Simulation summary

At the r2SCAN+D4 level, GeS2 (P-3c1) shows a magnetic moment of 0.00 μB per atom. According to r2SCAN+rVV10, iron trigallide (P4_2/mnm, No. 136) has a magnetic moment of 0.00 μB per atom. According to r2SCAN, intermetallic Cu9Al (Pbcm, No. 57) has a magnetic moment of 0.00 μB per atom. According to r2SCAN, Mg2Ga3IrO8 (magnesium gallium iridium oxide) (R-3m, No. 166) has a magnetic moment of 0.00 μB per atom. At the r2SCAN+U level, Cu3Ga2W2O12 (copper gallium tungsten oxide) (Pn-3, No. 201) shows a magnetic moment of 0.00 μB per atom. At the LDA level, anti-CdI2-type dititanium oxide (P-3m1, No. 164) shows a magnetic moment of 0.00 μB per atom. According to r2SCAN, InAs3O9 (P-6c2) has a magnetic moment of 0.00 μB per atom. According to HSE06, intermetallic Ru2ZrAl (Fm-3m, No. 225) has a magnetic moment of 0.00 μB per atom.